Calculated properties

At the strained cells' levels (r²SCAN, without spin-orbit coupling) level, CdCu2SiSe3S (space group Cm) shows a conduction-band deformation potential of 5.9 eV.
At the Boltzmann equation in r²SCAN level, BiLaO3 (space group R3c) shows a relative coherence contribution to the lattice thermal conductivity at 300 K (BTE, r2SCAN) of 14.65 %, a κL anisotropy (max/min) at 300 K from the r²SCAN phonon BTE of 1.15, a lattice thermal conductivity along the least conductive direction at 300 K (BTE, r2SCAN) of 2.36 W m-1 K-1, an average phonon broadening relative to mode frequency at 300 K from the BTE with the r2SCAN functional of 4.28 % and an orientationally averaged κ_lat at 300 K from r2SCAN of 2.59 W m-1 K-1.
According to r²SCAN, Zn5Rb2As4 (space group Cmcm) has an a-axis lattice thermal conductivity at 300 K (r2SCAN, phonon BTE) of 1.64 W m-1 K-1, a lattice thermal conductivity along the b axis at 300 K (BTE, r2SCAN) of 1.10 W m-1 K-1, a c-axis lattice thermal conductivity at 300 K from the Boltzmann transport equation with r2SCAN of 1.60 W m-1 K-1, a κ-weighted median phonon MFP (r2SCAN, BTE, 300 K) of 25.8 nm, a lattice contribution to the thermal conductivity at 300 K (directional average, single isotope per element, r2SCAN + BTE) of 1.45 W m-1 K-1 and a four-phonon (4ph) share of scattering among the phonons responsible for heat transport at 300 K from the Peierls–Boltzmann equation in r2SCAN of 7.0 %.
According to r²SCAN, the (0001) surface of Zr2BSb (space group P63/mmc) has a workfunction of 4.87 eV.
At the r²SCAN level, a (110) slab of Hf3O3N2 (space group Cmcm) shows a surface formation energy of 1.21 J/m2.
At the r²SCAN+U level, PdFeSr2O6 (space group C2/m) shows a density ρ of 5.98 g/cm3, a decomposition energy (negative if stable) of 39 meV atom⁻¹ and a DOS at EF of 0.80 per eV per atom.
At the HSE06 level, SnLiP (space group P6_3mc) shows a theoretical energy band gap of 0.94 eV.
According to r²SCAN+rVV10, Th4AuSe3 (space group I4/mmm) has a κ-weighted median phonon MFP (r2SCAN, BTE, 300 K) of 87.8 nm and a four-phonon (4ph) share of scattering among the phonons responsible for heat transport at 300 K from the Peierls–Boltzmann equation in r2SCAN of 24.6 %.
According to AMSET without the carriers' screening of phonons (r²SCAN's bands fitted to HSE06's, with spin-orbit coupling), Bi2TeS2 (space group R-3m) (temperature: 600, bands: hse06, carriers: electrons, doping: 19) has a S (AMSET, ne = 10¹⁹ cm⁻³, T = 600 K) of -197 uV/K, an AMSET-calculated power factor (PF) at 600 K, maximised over electron concentration of 4.4 μW/(cm K²), an AMSET-calculated best-axis power factor (PF) at 600 K, maximized over electron concentration of 6.5 μW/(cm K²), a ratio of the maximum n-type power factor along the best axis to the worst-axis power factor at the same carrier concentration (AMSET, 600 K) of 27.7 and a peak dimensionless figure of merit for electron carriers at 600 K with an assumed phonon thermal conductivity κph of 0.23.
At the AMSET (r²SCAN's bands fitted to HSE06's, with spin-orbit coupling) level, Sc2SeS2 (space group Fddd) (temperature: 300, bands: hse06, carriers: holes, doping: 19) shows a μh (AMSET, 300 K) of 61.2 cm² V⁻¹ s⁻¹, a hole mobility μh at 300 K along the second-highest-mobility axis (AMSET) of 50 cm² V⁻¹ s⁻¹, a Fröhlich scattering fraction for holes in the impurity-free crystal at 300 K of 98 %, an inverse hole lifetime due to polar phonons in the impurity-free crystal at 300 K of 57.5 per ps, an AMSET carrier mobility at a p-type doping level of 10¹⁹ cm⁻³ and T = 300 K of 71 cm² V⁻¹ s⁻¹ and a σ (p = 10¹⁹ cm⁻³, 300 K, AMSET) of 113 S/cm.
At the strained cells' levels (r²SCAN, without spin-orbit coupling) level, Ge4Se3S (space group P-1) shows a valence-band deformation potential of 1.9 eV.
According to r²SCAN, Ca3Au2Bi2 (space group Cmmm) has a density ρ of 8.23 g/cm3, a decomposition energy (negative if stable) of 39 meV atom⁻¹, a cohesive energy Ec of 3.39 eV atom⁻¹ and a DOS at EF of 0.31 per eV per atom.
According to at 2090 nm, r²SCAN carried to HSE06's gap by Miller's rule, Tl4As2S5 (space group Cm) (wavelength: 2090) has a maximum phase-matched d_eff at 2090 nm of 14.22 pm/V, a phase-matched figure of merit d_eff²/n³ at 2090 nm of 9.14 pm²/V², a powder SHG coefficient at 2090 nm of 19.81 pm/V and a maximum SHG coefficient d for parallel pump and harmonic polarizations at 2090 nm of 29.70 pm/V.
According to r²SCAN, dititanium carbide (space group Fd-3m) has a cell volume per atom of 13.3 Å³ per atom.
At the r²SCAN level, sodium yttrium orthosilicate (space group Pnma) shows a net magnetization of 0.00 μ_B/atom.
At the a photodiode's simulation (drift-diffusion, with HSE06's gap and carriers and r²SCAN's spectrum) level, diamond cubic Si (space group Fd-3m) (remark: for evenly absorbed light, since the calculation absorbs none) shows a photodetector bandwidth of 98.73 GHz and a saturation photocurrent per unit area of 36078.5 A/cm².